Simulation summary

A surface O atom (bonded to 2 H and 2 La; donating 2 H bonds to O; 0.3 Å above the adsorbate-free surface's top heavy atom) beside reacted acetic acid (split into C2H3O2 (on La) and H (on O)) on hydroxylated (0001) surface of hexagonal La2O3 with 10.0 OH groups per nm² (adsorbed at a surface density of 0.83 × 10¹⁴ per cm²) was studied in PBEsol ΔSCF on r2SCAN+rVV10 geometries (remark: its lab check passed, but had no case like this; one of several forms of this termination; the surface is metastable, as it has a lower form; the substrate's O line converged slowly; other products may be lower; a little less sure, as it converged slowly), where its core-level O 1s binding-energy shift (relative to the substrate's own line) equals 3.67 eV. Within PBEsol ΔSCF on r2SCAN geometries, a complex of a substitutional F impurity at the O site and a substitutional Zn impurity at the Ga site in beta-gallium sesquioxide (space group #12) (charge 0, on the O site with 3 Ga at 1.84 to 1.94 Å and the Ga site with 4 O at 1.84 to 1.87 Å, atom: O with 2 Ga at 1.81 to 1.88 Å and 1 Zn at 1.87 Å, 1.9 Å from the defect) (remark: such values missed their lab check) is found to have a core-level O 1s binding-energy shift (relative to the same site in the perfect crystal) of -0.50 eV and a core-level O 1s binding-energy shift (relative to the mean over O's sites in the perfect crystal) of -0.39 eV.